First-principles data

hexagonal V2InC (#194), at a (0001) biaxial strain of +1.5%, indices referred to the ordered structure's axes by GGA-PBEsol → density of states N(E) averaged over approximately EF ± 0.4 eV 0.695 states/eV per atom